Q: What does r2SCAN+rVV10 give for Zn2Co2N (P4/mmm, #123)?
A: The magnetic moment is 0.3 μB per atom.

Task: estimate the HISS result for ScMnNiPt (F-43m) (on the lattice of ScMnRhPt).
Answer: magnetic moment 1.5 μB per atom

Q: What does DFT-r2SCAN give for RhRu (Pm-3m, #221)?
A: The magnetic moment is 1.2 μB per atom.

Q: What does DFT-PBEsol give for Mn4C5 (I4/m, #87)?
A: The magnetic moment is 0.2 μB per atom.

Task: estimate the AM05 result for CrCu5 (Cmmm) (remark: not the ground state).
Answer: magnetic moment 0.6 μB per atom

Task: estimate the MS-B86bl result for iron(II) oxide (FeO) (P42/mmc, #131) (on the lattice of CuO).
Answer: magnetic moment 1.6 μB per atom

Task: estimate the HISS result for Mn4Pd3Pt (P4/mmm) (remark: not the ground state).
Answer: magnetic moment 2.4 μB per atom

Task: estimate the DFT (LDA) result for TaMnIr2 (I-4m2) (remark: not the ground state).
Answer: magnetic moment 0.6 μB per atom

Q: What does DFT-r2SCAN give for Ti3V2CrN6 (C2/m, #12)?
A: The magnetic moment is 0.4 μB per atom.

Task: estimate the DFT (LDA) result for Cu3InFe2S6 (C2, #5) (remark: not the ground state).
Answer: magnetic moment 0.5 μB per atom

Q: What does DFT-HSE06 give for ZrVSe2Te2 (P2/m)?
A: The magnetic moment is 0.2 μB per atom.

Q: What does DFT-HSE06 give for DyPtSb (F-43m)?
A: The magnetic moment is 1.7 μB per atom.

Task: estimate the DFT-PBEsol result for L21 MnCo2Al (+0.8% biaxial strain in the (001) plane).
Answer: magnetic moment 1.0 μB per atom
In experiments on unstrained MnCo2Al (L2_1 Heusler, Fm-3m), the saturation moment per atom is 1.01 μB.

Q: What does DFT-r2SCAN give for PtCo2Cu3 (P-6m2)?
A: The magnetic moment is 0.6 μB per atom.

Q: What does HISS give for Mn3SnAs (P-4m2, #115)?
A: The magnetic moment is 0.0 μB per atom.

Task: estimate the DFT-PBEsol result for MoInO4 (I41md, #109).
Answer: magnetic moment 0.2 μB per atom